α-Ga2O3 (R-3c), +2.4% biaxial strain in the (10-10) plane; PBEsol; hole conductivity effective mass (directional harmonic mean) 1.226 m0; energy relative to the unstrained structure 11.84 meV/atom; average of the two in-plane principal stresses (tension taken as positive) 8.216 GPa
Ag4CuCl5 (R3m), +2.4% biaxial strain in the (0001) plane; PBEsol (remark: doubtful: the gap is so narrow that the bands may be inverted); hole conductivity effective mass (directional harmonic mean) 1.072 m0
Mg₂Hg₃ZnS₆ (P3m1), at a pressure of 2 GPa; PBEsol; hole conductivity effective mass (directional harmonic mean) 0.284 m0
Li₃PSe₄ (I4̄2m); r2SCAN; hole conductivity effective mass (directional harmonic mean) 1.067 m0
K₃Ag₂AuAs₂ (C2/m), (001)-plane biaxial strain: -1.2%; PBEsol; hole conductivity effective mass (directional harmonic mean) 0.348 m0; energy relative to the unstrained structure 1.240 meV/atom; average of the two in-plane principal stresses (tension taken as positive) -0.613 GPa
C12H8N2O4 (P-1), at 4 GPa; LDA (remark: doubtful); hole conductivity effective mass (directional harmonic mean) 4.338 m0
SrCaSn2O6 (P4/mmm); PBEsol (remark: doubtful); hole conductivity effective mass (directional harmonic mean) 0.997 m0
C₄H₄Cl₂ (P1̄); rSCAN; hole conductivity effective mass (directional harmonic mean) 3.481 m0
SrPdBr₆ (R3̄); r2SCAN; hole conductivity effective mass (directional harmonic mean) 3.940 m0; isotropic shear modulus μ (Hill approximation) 8.85 GPa; E_Hill 23.68 GPa; single-crystal elastic constant C11 36.20 GPa; single-crystal elastic constant C12 15.60 GPa
Sr₄PbSe₅ (I4/mmm); TASK; hole conductivity effective mass (directional harmonic mean) 0.280 m0
Al₆Si₅ (R3̄c), at a pressure of 15 GPa; vdW-DF3-opt2; hole conductivity effective mass (directional harmonic mean) 0.353 m0
Mg2P2O7 (P21/c), on the lattice of Fe2P2O7; PBEsol+U; hole conductivity effective mass (directional harmonic mean) 3.158 m0